First-principles data

Crystal, Space group, Functional, Lowest optical phonon at the zone centre (negative if imaginary) [cm⁻¹]
MgCuNiAl, No. 216, LDA, 138.2